Ni1 Sn1 (Cmcm) | PBEsol | lowest optical phonon at the zone centre (negative if imaginary) 104.3 cm⁻¹
K1 Mg4 Sb3 (P4/mmm) | MACE-MPA-0 (machine-learned potential) | lowest optical phonon at the zone centre (negative if imaginary) 34.44 cm⁻¹
Mg2YN (R-3m) | PET-OMat-S (machine-learned potential) | lowest optical phonon at the zone centre (negative if imaginary) 62.62 cm⁻¹
As2 F2 H4 Sn1 (C2/m) | r²SCAN+D3(BJ) | lowest optical phonon at the zone centre (negative if imaginary) 45.44 cm⁻¹